Calculated properties

PET-MAD-S 1.6 (machine-learned potential) run on PbHfMoO6 (F-43m, no. 216) (remark: without LO-TO splitting) finished: top optical phonon = 913 cm⁻¹
optB88-vdW run on NbMoSSe3 (P3m1) finished: density of states within about 0.2 eV of the Fermi level = 0.496 states/eV per atom
PBE run on CoNiGeSi (P2_1, no. 4), +2% biaxial strain in the (001) plane finished: longest distance from Ge to its first shell of neighbours = 2.943 Å, strain normal to the (001) plane = -1.980 %
PBEsol run on InGaAl4N6 (P3m1, no. 156), at 2.5 GPa finished: hole mass (harmonic mean over directions) = 0.769 m_e
PET-MAD-S 1.6 (machine-learned potential) run on Sn3SeTe2 (C2/m, no. 12), +0.8% uniaxial strain along [010] finished: energy relative to the unstrained cell = 0.262 meV/atom, uniaxial stress, positive in tension = 0.328 GPa
PBE run on NbTi3O8 (C2/m, no. 12), +1.2% uniaxial strain along [100] finished: lattice constant a = 9.526 Å, lattice constant b = 5.972 Å, lattice constant c = 4.673 Å, density = 4.554 g/cm³, mean distance to the nearest neighbour = 1.983 Å, shortest distance from Nb to its first shell of neighbours = 2.001 Å
PET-OMat-S (machine-learned potential) run on LiVSe2 (R-3m, no. 166) finished: elastic constant C44 = 28.71 GPa, Poisson's ratio (Hill average) = 0.348, longitudinal speed of sound in a polycrystal = 3.862 km/s, transverse speed of sound in a polycrystal = 1.867 km/s, elastic Debye temperature = 235.6 K
PET-OMAD-S (machine-learned potential) run on Hg3S2Se (P3m1, no. 156) finished: bulk modulus = 54 GPa
r2SCAN run on Ba4TiV2O10 (I4/mmm, no. 139) finished: net moment = 0.12 μB per atom
MACE-MPA-0 (machine-learned potential) run on YSc2N3 (P-3m1, no. 164) finished: shear modulus (Hill average) = 145.8 GPa, Young's modulus (Hill average) = 347.2 GPa, elastic constant C11 = 381.0 GPa, elastic constant C12 = 91.43 GPa, elastic constant C13 = 87.29 GPa, elastic constant C33 = 390.9 GPa
PET-MAD-S 1.6 (machine-learned potential) run on HgSrN (P4_2/mmc, no. 131) finished: energy of formation = -0.19 eV per atom
PBE run on Ta2AsP (Imm2, no. 44), +2.25% uniaxial strain along [100], other dimensions held finished: energy relative to the unstrained cell = 7.959 meV/atom, uniaxial stress, positive in tension = 6.830 GPa